Calculated properties

amorphous In-Zn oxide (In:Zn = 1:2), O atom (bonded to 2 In and 2 Zn; to 3 In and 1 Zn without the defect; 2.25 Å from the defect) at an O vacancy holding one H (charge +1; as H on metal; the missing O was bonded to 1 In and 3 Zn; nearest metals Zn at 1.7 Å, Zn at 2.0 Å, Zn at 2.3 Å, In at 2.8 Å and In at 3.1 Å) / HSE06 on r²SCAN geometries (remark: such values missed their lab check; a learned potential made the glass; includes a lasting rearrangement of the glass; the sign means little, as η is near 1) / NQCC C_Q for ¹⁷O: -2.55 MHz
clean Co(0001) surface, O atom (bonded to C, and to 3 Co of the surface) of intact adsorbed CF3COOH, surface coverage 1.19 nm⁻² / r²SCAN ΔSCF on r²SCAN+rVV10 geometries (remark: not checked against measurements) / O 1s BE shift (after adding the work function of the surface without adsorbates, reference: O attached to C in CF3COOH vapor): -3.37 eV / O 1s BE shift, initial-state part (adsorbate-free surface WF added, reference: O bonded to C in gas-phase CF3COOH): 0.93 eV / electronic relaxation part of the work-function-corrected oxygen 1s XPS shift vs. O attached to C in CF3COOH vapour (Φ of the adsorbate-free surface added): -4.30 eV
clean AlN(10-10) surface, ordered monolayer of C6H6O (R-OH → RO* + H*, R = phenyl, H* on a surface anion), grafting density 3.24 molecules/nm², 1 per simulation cell / rev-vdW-DF2 (remark: not checked against measurements) / reaction energy per molecule relative to the uncoated surface and gas-phase molecules (negative = favorable): -3.91 eV / reaction energy per unit area relative to the uncoated surface and gas-phase molecules (negative = favorable): -12.7 eV/nm²
zincblende boron phosphide (space group F-43m, no. 216), boron-site palladium / DD-RSH-CAM (remark: a charge may not be stable) / most positive stable charge state: 2 e